First-principles data

CuCa2Ge [P2_1/m]
functional: r2SCAN
magnetic moment: 0.00 μ_B/atom

GaGd3O [Pm-3m]
functional: r2SCAN
bulk modulus B_0: 85 GPa

sodalite-type Al6Sr4O12S
functional: r2SCAN
magnetic moment: 0.00 μ_B/atom

(010) PdGeSb surface [P2_1/c]
functional: RPBE
E_vac − E_F: 4.44 eV

zinc-blende GaBi [F-43m]
functional: RPBE
remark: on (110)
double-layer capacitance (RPBE): 12.1 μF/cm²
RPBE potential of zero charge U_PZC: -0.75 V

HgMg2S3 [Fdd2]
functional: LDA
hydrogenic donor ionization energy E_D: 38.6 meV
donor Bohr radius: 20.4 angstrom
static dielectric constant for point-charge screening: 9.2

(231) Ni4VNb4P4 surface [I4/m], slab: large
functional: RPBE
C adsorption energy (RPBE): 1.62 eV
O adsorption energy (RPBE): -2.03 eV
DFT-RPBE ΔΔE_ads(C − O): 3.65 eV

ZnHg2Te3 [Cc]
functional: HSE06
hole Fermi surface complexity factor (HSE06): 1.4
HSE06 hole effective mass along the lightest direction: 0.41 m0
HSE06-calculated hole mass m_h along the highest-mass direction: 0.48 m0
minimum vertical separation between the two highest valence bands near the VBM (HSE06): 0.01 eV
assured hole Fermi surface complexity factor (HSE06): 1.4
assured hole density-of-states effective mass (HSE06): 0.56 m0

ZrTh31 [Pm-3m]
functional: PBEsol
magnetic moment: 0.00 μ_B/atom

Ca2PN3 [Cmce]
functional: HSE06
cell volume per atom: 12.5 A^3/atom

SnSr2Se4 [Ama2]
functional: HSE06
theoretical min. direct gap: 2.89 eV
theoretical energy gap including spin-orbit interaction: 2.77 eV

Mg2SnSiAs4 [I-4]
functional: r²SCAN+rVV10
elongation of the equilibrium morphology: 1
flatness of the equilibrium crystal shape: 1.05
Wulff area ratio A_{hkl}/A_total for the dominant form: 35 %
area-averaged γ of the equilibrium crystal shape (ECS): 0.839 J/m^2
E_form (5 nm NP): -0.235 eV per atom
sphericity Ψ of the equilibrium particle shape: 0.94